{"compound": "monoclinic hafnia", "space_group": "P2₁/c, no. 14", "system": "Nb–S complex (Nb_{Hf}–S_{O}), charge -1, spin 1, on the O site with 3 Hf at a mean 2.08 Å, about C1 symmetry, nucleus: Hf with 6 O at 2.03 to 2.26 Å and 1 S at 2.53 Å, 3.48 Å from the atom with the most spin", "method": "HSE06 hybrid DFT", "remark": "hardly checked against measurements for such a metal; the isotropic part lacks core polarization", "¹⁷⁷Hf principal hyperfine coupling constant (smallest in magnitude) [MHz]": 13.2, "intermediate-magnitude principal value of the ¹⁷⁷Hf hyperfine tensor [MHz]": 13.6, "¹⁷⁷Hf HFC principal value A_ii (greatest in magnitude) [MHz]": 14.6}